Computed values

According to a mean-field microkinetic model on RPBE//rev-vdW-DF2 (worse than guessing on published processes), thermal (plasma-free) ALD of Mo on Mo(321), MoCl5 + B2H6 chemistry (doses: 10 Pa for 2 s then 100 Pa for 10 s, with 5 s purges) (remark: this model missed its lab check; every site acts as a step edge in the model; saturation is unsure, as dense layers rebuild the surface; self-limited growth) has a net number of Mo atoms deposited per unit area per cycle at 300 °C of 3.9 atoms/nm². At the a mean-field microkinetic model on optB88-vdW//rev-vdW-DF2 (worse than guessing on published processes) level, thermal ALD of MoSi2 on Si-terminated tetragonal MoSi2(112) from Mo(N(CH3)2)4, then SiH2I2 (doses: 10 Pa for 2 s then 100 Pa for 10 s, with 5 s purges) (remark: this model missed its lab check; growth from the precursor alone may be false; the model has no sink for the precursor's carbon, so any that stays limits growth; unlimited, CVD-like growth from an endless supply of gas, off the film's composition, with solid Mo2C favoured) shows a net number of Mo atoms deposited per unit area per cycle at 300 °C of 75 atoms/nm², a net number of Si atoms deposited per unit area per cycle at 300 °C of 0.029 atoms/nm², a net number of Mo atoms deposited per unit area per cycle at 400 °C of 1800 atoms/nm² and a net number of Si atoms deposited per unit area per cycle at 400 °C of 1.6 atoms/nm².